First-principles data

Ag₃Au₂Zn₃ in Pmmm; DFT (r2SCAN); electronic DOS at the Fermi energy 0.25 per eV per atom
Sc₂TaRu₃ in Cmmm; DFT (r2SCAN); electronic DOS at the Fermi energy 0.28 per eV per atom